According to r2SCAN+rVV10, Rh/1H-MoTe2 monolayer with one upper-face Te monovacancy (one Rh atom, no substrate) (at the site where it settles coming from above) (remark: this method missed its lab check) has a z (mid-plane of the sheet = 0) of 1.26 Å.
At the r2SCAN+rVV10 level, Al single atom + V_S(top) in free-standing 1T-HfS2 monolayer (at the site where it settles coming from above) (remark: this method missed its lab check) shows a z (mid-plane of the sheet = 0) of 2.19 Å.
According to rev-vdW-DF2, one iridium atom on free-standing monolayer 1H-TaS2 with oxygen in place of one sulfur of the upper face (landing site for approach from below) (remark: the same calculation in r2SCAN+rVV10 missed its lab check) has a z (mid-plane of the sheet = 0) of -1.71 Å.
According to r2SCAN+rVV10, Sb single atom on free-standing 1L h-BN with a 5-7-7-5 Stone-Wales defect (at the site where it settles coming from above) (remark: this method missed its lab check; the atom heals the defect) has a z (mid-plane of the sheet = 0) of 2.50 Å.
According to rev-vdW-DF2, Na/1H-TaS2 monolayer with one upper-face S monovacancy (one Na atom, no substrate) (TS for passing through the sheet) has a z (mid-plane of the sheet = 0) of -0.63 Å, a Bader charge on the Na atom of 0.78 e, a site-projected moment of Na (Hirshfeld scheme) of 0.00 Bohr magnetons, a total spin magnetic moment of 0 Bohr magnetons, a minimum Na–S separation of 2.37 Å and a minimum Na–Ta separation of 3.02 Å.
At the r2SCAN+rVV10 level, Mn single atom + V_Se(top) in free-standing 1T-HfSe2 monolayer (TS for passing through the sheet) shows a z (mid-plane of the sheet = 0) of 0.37 Å, a Bader charge on the Mn atom of 0.28 e, a minimum Mn–Hf separation of 2.64 Å, a minimum Mn–Se separation of 2.68 Å and an energy cost of deforming the sheet of 0.27 eV.
According to r2SCAN+rVV10, one Nb atom on free-standing monolayer 1H-WSe2 with one W vacancy (at the transition state for passing through) has a z (mid-plane of the sheet = 0) of -2.24 Å, a Bader charge on the Nb atom of 1.26 e, a site-projected moment of Nb (Hirshfeld scheme) of 1.72 Bohr magnetons, a total spin magnetic moment of 1 Bohr magnetons, a minimum Nb–Se separation of 2.40 Å and an energy cost of deforming the sheet of 1.07 eV.
According to r2SCAN+rVV10, one titanium atom on free-standing monolayer 1H-MoSe2 with oxygen in place of one selenium of the upper face (at the site where it settles coming from above) (remark: this method missed its lab check) has a z (mid-plane of the sheet = 0) of 2.28 Å.
According to rev-vdW-DF2, Hf/1H-TaS2 monolayer with one upper-face S monovacancy (one Hf atom, no substrate) (TS for passing through the sheet) has a z (mid-plane of the sheet = 0) of 1.19 Å, a Bader charge on the Hf atom of 1.75 e, a site-projected moment of Hf (Hirshfeld scheme) of 0.00 Bohr magnetons, a total spin magnetic moment of 0 Bohr magnetons, a minimum Hf–S separation of 2.46 Å and a minimum Hf–Ta separation of 2.73 Å.
According to r2SCAN+rVV10, one iridium atom on free-standing monolayer 1H-WSe2 with oxygen in place of one selenium of the upper face (most stable binding configuration) has a z (mid-plane of the sheet = 0) of 1.28 Å, a Bader charge on the Ir atom of -0.12 e, a site-projected moment of Ir (Hirshfeld scheme) of 0.32 Bohr magnetons, a total spin magnetic moment of 1 Bohr magnetons, a minimum Ir–O separation of 1.96 Å and a minimum Ir–W separation of 2.26 Å.
At the r2SCAN+rVV10 level, single Mo atom on freestanding GaSe monolayer with one Se vacancy in the top Se layer (most stable binding configuration) shows a z (mid-plane of the sheet = 0) of 0.13 Å, a Bader charge on the Mo atom of 0.19 e, a site-projected moment of Mo (Hirshfeld scheme) of 1.30 Bohr magnetons, a total spin magnetic moment of 2 Bohr magnetons, a minimum Mo–Ga separation of 2.47 Å and a minimum Mo–Se separation of 2.74 Å.
At the r2SCAN+rVV10 level, Pt single atom + V_S(top) in free-standing 1T-SnS2 monolayer (TS for passing through the sheet) shows a z (mid-plane of the sheet = 0) of 0.49 Å, a Bader charge on the Pt atom of -0.58 e, a site-projected moment of Pt (Hirshfeld scheme) of 0.00 Bohr magnetons, a total spin magnetic moment of 0 Bohr magnetons, a minimum Pt–Sn separation of 2.48 Å and an energy cost of deforming the sheet of 0.81 eV.
According to r2SCAN+rVV10, one Rh atom on free-standing monolayer h-BN with a 21.8° tilt boundary of pentagons and heptagons, with B-B bonds (where it lands from below) (remark: this method missed its lab check) has a z (mid-plane of the sheet = 0) of -1.67 Å.
According to r2SCAN+rVV10, single Cu atom on freestanding monolayer 1H-WSe2 with one W and three adjacent Se atoms removed from the upper face (landing site for approach from below) (remark: this method missed its lab check) has a z (mid-plane of the sheet = 0) of -0.26 Å.
At the r2SCAN+rVV10 level, lone lead atom on a free-standing one-layer h-BN membrane with a 21.8° pentagon/heptagon tilt grain boundary of the B-B bonded type (at the site where it settles coming from above) (remark: this method missed its lab check) shows a z (mid-plane of the sheet = 0) of 2.64 Å.
At the r2SCAN+rVV10 level, Li/1H-WSe2 monolayer with one upper-face Se monovacancy (one Li atom, no substrate) (landing site for approach from below) (remark: this method missed its lab check) shows a z (mid-plane of the sheet = 0) of -3.18 Å.